Computed values

YRh2Sn (P63/mmc), (10-10) surface, 7.7 Å film by DFT (r2SCAN) => surface energy 1.7 J/m2
TiTa$_4$C$_5$ (Immm), (010) surface, 4.4 Å film by MACE-MPA-0 (machine-learned potential) => surface energy 2.1 J/m2
Fe8Si (I4/mmm), (101) surface, 9.3 Å film by DFT-LDA (remark: doubtful: it includes the strain energy of another functional's geometry) => surface energy 4.5 J/m2
Ni3Si4 (R-3m), (11-20) surface, 9.0 Å film by SevenNet-l3i5 (machine-learned potential) => surface energy 1.4 J/m2
LaAlWO6 (P312), (11-20) surface, 10.1 Å film by DFT (PBEsol) => surface energy 1.1 J/m2
Hf2TiSiC4 (P3m1), (11-20) surface, 8.5 Å film by DFT (PBEsol) => surface energy 1.7 J/m2
LaGaSe2 (Cmcm), (110) surface, 8.2 Å film by PET-MAD-S 1.6 (machine-learned potential) => surface energy 0.5 J/m2
Zn$_3$CdSe$_2$Te$_2$ (R3m), (11$\bar{2}$0) surface, 8.4 Å film by r2SCAN+D4 => surface energy 0.4 J/m2
IrRu (Pmma), (001) surface, 9.4 Å film by DFT (r2SCAN) => surface energy 3.0 J/m2
Co2PdNi2 (R-3m), (10-11) surface, 8.8 Å film by PET-OMat-S (machine-learned potential) => surface energy 2.0 J/m2
MgBe2Se3 (Cc), (010) surface, 17.3 Å film by revTPSS (remark: doubtful: it includes the strain energy of another functional's geometry) => surface energy 0.5 J/m2
ScAgZn2 (Fm-3m), (110) surface, 9.0 Å film by r2SCAN+SOC (remark: doubtful: it includes the strain energy of another functional's geometry) => surface energy 1.2 J/m2